DFT-r2SCAN gives an O atom (bonded to 1 In, 2 Ga and 1 Zn; 2.71 Å from the defect) at an O vacancy holding one H (charge -1; as H on metal; the missing O was bonded to 1 In, 1 Ga and 2 Zn; nearest metals Ga at 1.7 Å, Zn at 1.9 Å, In at 2.4 Å, Zn at 2.5 Å and Ga at 3.5 Å) in a-InGaZnO₄ model prepared by cooling at 3 K/ps (remark: not checked against measurements; a learned potential made the glass; it may ionize in a larger cell; metals trap two of the electrons, and in HSE06 such forms are almost never as stable as charge +1; without the cell's charged background, about 0.2 eV higher per unit of positive charge; with the core hole its sign may differ) an initial-state O 1s core-level binding energy shift relative to the O average in the defect-free film of 0.14 eV and an O 1s binding energy shift in the initial-state approximation, relative to the same atom without the defect of -0.21 eV.